DFT results

According to PBEsol, the (010) surface of Mn6Ga5Al [Cmmm] (5.7 Å film) has an average DOS within approximately ±0.2 eV of the Fermi level of 0.839 states/eV per atom and a maximum atom-resolved spin moment of 3.156 μ_B. According to HSE06, Co$_{2}$AuSn$_{4}$(0001) [R$\bar{3}$m, rhombohedral] (9.0 Å thick film) has an average DOS within approximately ±0.2 eV of the Fermi level of 0.364 states/eV per atom. According to r²SCAN+SOC, the (101) surface of TaNbC2 [I41/amd] (4.0 Å film) has an average DOS within approximately ±0.2 eV of the Fermi level of 0.332 states/eV per atom. According to r2SCAN, MgSn2As2 [R-3m] has an average DOS within approximately ±0.2 eV of the Fermi level of 0.231 states/eV per atom. According to HISS, MgRhSb [F$\bar{4}$3m, cubic] has an average DOS within approximately ±0.2 eV of the Fermi level of 0.445 states/eV per atom and a mean Fermi speed of 9.515 10⁵ m/s. According to HISS, HfZr$_{2}$Co$_{3}$(10$\bar{1}$0) [P$\bar{3}$m1, trigonal] (7.7 Å thick film) has an average DOS within approximately ±0.2 eV of the Fermi level of 0.346 states/eV per atom, a spin polarisation near the Fermi level of 23.51 % and a maximum atom-resolved spin moment of 1.716 μ_B. According to HSEsol+SOC, Mg$_{2}$Pd$_{3}$Sb [P$\bar{3}$m1, trigonal] has an average DOS within approximately ±0.2 eV of the Fermi level of 0.286 states/eV per atom. At the HSE06 level, Ta$_{2}$Nb$_{7}$(010) [C2/m, monoclinic] (9.3 Å thick film) (remark: doubtful) shows an average DOS within approximately ±0.2 eV of the Fermi level of 1.121 states/eV per atom. At the HSE06 level, MgGa$_{2}$Al$_{2}$(100) [I4/mmm, tetragonal] (10.3 Å thick film) (remark: doubtful) shows an average DOS within approximately ±0.2 eV of the Fermi level of 0.322 states/eV per atom. According to r2SCAN, In$_{3}$Se$_{2}$(100) [Fdd2, orthorhombic] (9.1 Å thick film) has an average DOS within approximately ±0.2 eV of the Fermi level of 0.351 states/eV per atom. At the r2SCAN level, the (001) surface of Ag2Te3 [Immm] (14.9 Å film) shows an average DOS within approximately ±0.2 eV of the Fermi level of 0.295 states/eV per atom. At the HSE06 level, CaCuZnAl(11$\bar{2}$0) [R3m, rhombohedral] (4.2 Å thick film) shows an average DOS within approximately ±0.2 eV of the Fermi level of 0.425 states/eV per atom. At the r²SCAN+SOC level, a (110)-oriented slab of YbIr (≈12 Å thick, Ir → Ag substitution at the outermost Ir sites) shows an average DOS within approximately ±0.2 eV of the Fermi level of 0.416 states/eV per atom. At the r2SCAN level, Co$_{4}$ZnGa$_{3}$ [R$\bar{3}$m, rhombohedral] (remark: doubtful: the cells may be in different spin or electronic states, so their differences needn't come from the stated change) shows an average DOS within approximately ±0.2 eV of the Fermi level of 0.301 states/eV per atom. According to HSE06, the (110) surface of AuSnBi [F-43m] (9.7 Å film) (remark: doubtful) has an average DOS within approximately ±0.2 eV of the Fermi level of 0.374 states/eV per atom. At the r2SCAN level, PtAg$_{3}$Zn$_{4}$(110) [P4/mmm, tetragonal] (4.1 Å thick film) (remark: doubtful) shows an average DOS within approximately ±0.2 eV of the Fermi level of 0.364 states/eV per atom. According to HSEsol, AuCu3-type UIr$_{3}$(111) (6.9 Å thick film) has an average DOS within approximately ±0.2 eV of the Fermi level of 0.663 states/eV per atom. According to PBEsol, the (010) surface of Hf6C5O [C2/m] (4.9 Å film) has an average DOS within approximately ±0.2 eV of the Fermi level of 0.649 states/eV per atom. According to r2SCAN, PtAu$_{3}$(11$\bar{2}$0) [P$\bar{6}$m2, hexagonal] (5.6 Å thick film) has an average DOS within approximately ±0.2 eV of the Fermi level of 0.444 states/eV per atom. According to HISS, the (100) surface of Ti4Fe [I4/m] (7.1 Å film) has an average DOS within approximately ±0.2 eV of the Fermi level of 0.663 states/eV per atom. According to r2SCAN, the (010) surface of AuZn5 [P21/m] (8.0 Å film) has an average DOS within approximately ±0.2 eV of the Fermi level of 0.259 states/eV per atom. According to HSE06, TaIr$_{4}$Al$_{5}$(110) [P4/mmm, tetragonal] (8.3 Å thick film) has an average DOS within approximately ±0.2 eV of the Fermi level of 0.296 states/eV per atom. According to r2SCAN, the (010) surface of V2Ru2Ga [Cmcm] (10.6 Å film) has an average DOS within approximately ±0.2 eV of the Fermi level of 0.948 states/eV per atom. At the BEEF-vdW level, CoPt3 [I4/mmm] shows an average DOS within approximately ±0.2 eV of the Fermi level of 1.241 states/eV per atom, a mean Fermi speed of 3.181 10⁵ m/s, a spin polarisation near the Fermi level of -30.33 % and a maximum atom-resolved spin moment of 1.955 μ_B. As measured, CoPt3 (L1_2 ordered, Pm-3m) has an ordered moment of 1.64 μB (for Co, bulk, chemically ordered, polarized neutron scattering). At the PBEsol level, Au$_{2}$GaSn$_{2}$(110) [Cmc2$_{1}$, orthorhombic] (8.1 Å thick film) shows an average DOS within approximately ±0.2 eV of the Fermi level of 0.395 states/eV per atom. At the PBEsol level, the (001) surface of WPd4 [I4/m] (7.6 Å film) shows an average DOS within approximately ±0.2 eV of the Fermi level of 0.863 states/eV per atom. At the r²SCAN+SOC level, the (100) surface of NbPt4Pd2 [C2/m] (8.7 Å film) shows an average DOS within approximately ±0.2 eV of the Fermi level of 0.832 states/eV per atom. At the optPBE-vdW level, V$_{8}$Ir [I4/mmm, tetragonal] shows an average DOS within approximately ±0.2 eV of the Fermi level of 1.121 states/eV per atom. At the r2SCAN level, the (010) surface of HfZr4CN4 [Imm2] (4.6 Å film) (remark: doubtful) shows an average DOS within approximately ±0.2 eV of the Fermi level of 0.421 states/eV per atom. At the HISS level, TaNb$_{5}$W$_{2}$(100) [I4/mmm, tetragonal] (9.1 Å thick film) shows an average DOS within approximately ±0.2 eV of the Fermi level of 0.688 states/eV per atom. At the r2SCAN level, a (010) film of Sc4FeGa (about 12 Å thick (on the ordered crystal's own axes), with Hf for the outermost Sc) shows an average DOS within approximately ±0.2 eV of the Fermi level of 0.931 states/eV per atom. According to HSE06, AuAg$_{4}$(110) [I4/m, tetragonal] (13.6 Å thick film) (remark: doubtful) has an average DOS within approximately ±0.2 eV of the Fermi level of 0.239 states/eV per atom.